Li2PdH6 [Fm-3m, no. 225] by r²SCAN → density 2.82 g/cm³, energy above competing phases 44 meV/atom